Calculations on (benzene)(1,3-cyclohexadiene)ruthenium adsorbed on W(110), with half a layer of O in threefold hollows (2×1) (molecularly adsorbed at 0.88 per nm²) with r2SCAN+rVV10 (remark: partly dissociated, with a bond stretched by over 18%; at best metastable, as a reacted form is lower in r2SCAN+rVV10) yield a net Bader charge on the adsorbate of -0.05 e and a work function change on adsorption of -1.19 eV.
With r2SCAN+rVV10, we obtain for the CF3 adsorption complex on OH-covered amorphous Al2O3, with 7.2 OH groups/nm² (molecularly adsorbed at 0.90 per nm²) (remark: one small patch, and a learned potential made the glass; the surface is metastable, as it has a lower form) a net Bader charge on the adsorbate of -0.05 e, a vacuum level shift on adsorption of 0.00 eV and a magnitude of the adsorbate's Hirshfeld spin moment of 0.94 μB.
Calculations on adsorbed N2H4 on Rh(211) with preadsorbed CH2CHCH2 at 2.8 per nm² (1.07 nm² of surface per periodic cell) with rev-vdW-DF2 yield a net Bader charge on the adsorbate of 0.26 e, a work function change on adsorption of -0.52 eV and a highest harmonic wavenumber of the adsorbate of 3396 cm-1.
With r2SCAN+rVV10, we obtain for O2 adsorbed on a free monolayer of MoSe2 (coverage 0.66 per nm², intact) (remark: at best metastable, as a reacted form is lower in r2SCAN+rVV10) a net Bader charge on the adsorbate of -0.01 e, a vacuum level shift on adsorption of -0.01 eV and a magnitude of the adsorbate's Hirshfeld spin moment of 1.99 μB.
With rev-vdW-DF2, we obtain for Ru(EtCp)2 adsorbed on Ru(0001) precovered with 3.8 CO per nm² (1.59 nm² of surface per periodic cell) a net Bader charge on the adsorbate of 0.24 e, a work function change on adsorption of -1.34 eV and a highest harmonic wavenumber of the adsorbate of 3150 cm-1.
Calculations on H2O2 adsorbate on a clean bixbyite In2O3(111) slab (molecularly adsorbed at 0.56 per nm²) with r2SCAN+rVV10 (remark: at best metastable, as a reacted form is lower in r2SCAN+rVV10) yield a net Bader charge on the adsorbate of -0.03 e and a vacuum level shift on adsorption of -0.10 eV.
Calculations on atomic Cl adsorbed on Si-terminated tetragonal WSi2(112) precovered with 8.0 Cl per nm² (1.24 nm² cell) with rev-vdW-DF2 (remark: the surface itself rearranges; the layer rearranges into a lower form than its reference; the layer has a lower arrangement that the search missed; may include a further rebuilding of the surface) yield a net Bader charge on the adsorbate of -0.70 e, a work function change on adsorption of 0.10 eV and a highest harmonic wavenumber of the adsorbate of 336 cm-1.
Calculations on CO-precovered (3.0 nm⁻²), Si-terminated Mo3Si(110) with adsorbed SiHCl3 (1.35 nm² of surface per periodic cell) with rev-vdW-DF2 yield a net Bader charge on the adsorbate of 0.00 e, a work function change on adsorption of -0.22 eV and a highest harmonic wavenumber of the adsorbate of 2083 cm-1.
Calculations on the CH3CHOH/Pt(111) adsorption system with rev-vdW-DF2 yield a net Bader charge on the adsorbate of 0.17 e, a work function change on adsorption (one adsorbate per 1.29 nm²) of -0.42 eV and a highest harmonic wavenumber of the adsorbate of 3443 cm-1.
With r2SCAN+rVV10, we obtain for RuO4 on an initially clean (10-10) surface of GaN (molecularly adsorbed at 1.01 per nm²) (remark: the gap nearly closes, so it's sensitive to the cell and method; at best metastable, as a reacted form is lower in r2SCAN+rVV10) a net Bader charge on the adsorbate of -0.55 e and a vacuum level shift on adsorption of 0.46 eV.
With rev-vdW-DF2, we obtain for SiH3Cl adsorbed at 9.7 CO nm⁻² precoverage on the Si-terminated tetragonal MoSi2(112) surface (1.24 nm² of surface per periodic cell) (remark: the surface itself rearranges; the layer rearranges into a lower form than its reference; an adsorbed state may be short-lived; the layer has a lower arrangement that the search missed; may include a further rebuilding of the surface) a net Bader charge on the adsorbate of 0.05 e, a work function change on adsorption of -0.57 eV and a highest harmonic wavenumber of the adsorbate of 2226 cm-1.
With rev-vdW-DF2, we obtain for Al(Me-amd)(C2H5) adsorbed on Al/Cu-terminated η2-CuAl(001) (axes b < c < a) (Me-amd: N,N'-dimethylacetamidinate) a net Bader charge on the adsorbate of -0.99 e, a work function change on adsorption (one adsorbate per 1.23 nm²) of -0.49 eV and a highest harmonic wavenumber of the adsorbate of 3008 cm-1.
Calculations on pyridine adsorbed on bare 4H-SiC(11-20) (molecularly adsorbed at 0.93 per nm²) with r2SCAN+rVV10 yield a net Bader charge on the adsorbate of -1.31 e and a vacuum level shift on adsorption of -0.48 eV.
Calculations on WCl5 on bare h-La2O3(0001) (molecularly adsorbed at 0.83 per nm²) with r2SCAN+rVV10 yield a net Bader charge on the adsorbate of -0.49 e, a vacuum level shift on adsorption of 1.04 eV and a magnitude of the adsorbate's Hirshfeld spin moment of 1.00 μB.
Calculations on SiClI(ads) on the mixed Ni–Si termination of NiSi(010) (unit cell edges b < a < c) with rev-vdW-DF2 yield a net Bader charge on the adsorbate of -0.21 e, a work function change on adsorption (one adsorbate per 1.16 nm²) of -0.02 eV and a highest harmonic wavenumber of the adsorbate of 515 cm-1.
Calculations on Hf(NMe2)4 adsorbed on AlN(0001), with three F for every four top Al atoms (coverage 1.00 per nm², intact) with r2SCAN+rVV10 (remark: partly dissociated, with a bond stretched by over 18%; the slab has an unscreened polarization field; a bond of the surface opens) yield a net Bader charge on the adsorbate of 0.09 e and a vacuum level shift on adsorption of -1.09 eV.
Calculations on SF4 adsorbed at the bare (-111) face of monoclinic ZrO2 (molecularly adsorbed at 0.75 per nm²) with r2SCAN+rVV10 (remark: at best metastable, as a reacted form is lower in r2SCAN+rVV10) yield a net Bader charge on the adsorbate of -0.14 e and a vacuum level shift on adsorption of 0.00 eV.
Calculations on Ti(OiPr)4 adsorbed on bare TiN(111), ending in Ti (molecularly adsorbed at 0.68 per nm²) with r2SCAN+rVV10 (remark: may include a change of the slab's magnetic state; the slab's magnetism is unchecked; the slab's magnetism is probably much exaggerated; at best metastable, as a reacted form is lower in r2SCAN+rVV10) yield a net Bader charge on the adsorbate of -1.87 e, a work function change on adsorption of -1.79 eV and a magnitude of the adsorbate's Hirshfeld spin moment of 0.10 μB.
With rev-vdW-DF2, we obtain for atomic H adsorbed on Ni-terminated δ-Ni2Si(100) (axes b < a < c) precovered with 11.5 H per nm² (1.05 nm² of surface per periodic cell) a net Bader charge on the adsorbate of -0.42 e, a work function change on adsorption of 0.00 eV and a highest harmonic wavenumber of the adsorbate of 1561 cm-1.
With rev-vdW-DF2, we obtain for BH3 adsorbed on the Mo(321) surface precovered with 10.8 × 10^14 F atoms/cm² (1.11 nm² of surface per periodic cell) (remark: the layer rearranges into a higher form than its reference, and a lower one may exist) a net Bader charge on the adsorbate of -0.61 e, a work function change on adsorption of 0.39 eV and a highest harmonic wavenumber of the adsorbate of 2495 cm-1.
Calculations on CH3-precovered (3.5 nm⁻²), Si-terminated NiSi2(111) with adsorbed CH2 (1.15 nm² of surface per periodic cell) with rev-vdW-DF2 yield a net Bader charge on the adsorbate of -0.90 e, a work function change on adsorption of -0.06 eV and a highest harmonic wavenumber of the adsorbate of 3053 cm-1.
With rev-vdW-DF2, we obtain for SiCl4* on Co–Si-terminated CoSi(100) with 1.9 preadsorbed Cp groups per nm² (1.56 nm² of surface per periodic cell) a net Bader charge on the adsorbate of -0.06 e, a work function change on adsorption of -0.16 eV and a highest harmonic wavenumber of the adsorbate of 589 cm-1.
With rev-vdW-DF2, we obtain for SiH2Cl2 adsorbed on the Si-terminated NbSi2(10-12) surface pre-covered by 16.9 Nb nm⁻² (1.53 nm² of surface per periodic cell) (remark: the surface itself rearranges; an adsorbed state may be short-lived; it may split as it lands; the layer has a lower arrangement that the search missed; the layer is metastable) a net Bader charge on the adsorbate of -1.24 e, a work function change on adsorption of 0.25 eV and a highest harmonic wavenumber of the adsorbate of 1464 cm-1.
With rev-vdW-DF2, we obtain for Si2H6 adsorbed on the (211) face of iridium with an existing adlayer of 1.6 acac/nm² (1.82 nm² cell, acac: acetylacetonate) (remark: it may split as it lands; the layer has a lower arrangement that the search missed) a net Bader charge on the adsorbate of 0.00 e, a work function change on adsorption of 0.27 eV and a highest harmonic wavenumber of the adsorbate of 2174 cm-1.